When the gas-phase protolysis Zn(CH3)2 + HI → Zn(CH3)I + CH4 is calculated with r2SCAN-D4//ωB97X-D3(BJ), the molar reaction enthalpy ΔrH at T = 298 K is -176.5 kJ mol⁻¹.